DFT results

Formula & Space group & Case & Functional & Remark & Formation energy with the Fermi level at midgap [eV] & q minimizing the formation energy E$_{f}$(q) at E$_{F}$ = E$_{g}$/2 above the VBM [e] \\
\hline
cubic Sc$_{2}$O$_{3}$ & - & S replacing O, with the pure elements as reservoirs & r²SCAN with HSE06 band edges & not checked against measurements & 4.78 & 0.00 \\
rutile SnO2 & P42/mnm & Ga on Sn's site, with the pure elements as reservoirs & rev-vdW-DF2 with HSE06 band edges & not checked against measurements & 1.33 & -1 \\